Simulation summary

r2SCAN molecular dynamics gives one impact of a neutral 25 eV Ar atom on initially bare TiN(100), after adding 8.4 Cl per nm² (normal impact, in-plane distance from the aim point 1.36 Å for Cl (height 2.2 Å) and 1.01 Å for N (depth 0.3 Å), sample at 0 K, depths referenced to the topmost host atom, negative outward) (remark: one trajectory, not a mean) a distance from the projectile to the nearest atom at 1.2 fs of 3.67 Å, a distance from the projectile to the nearest atom at 7.1 fs of 3.07 Å, a distance from the projectile to the nearest atom at 13 fs of 2.51 Å, a distance from the projectile to the nearest atom at 19.2 fs of 2.05 Å, a distance from the projectile to the nearest atom at 25.9 fs of 1.88 Å and a distance from the projectile to the nearest atom at 33.3 fs of 2.20 Å.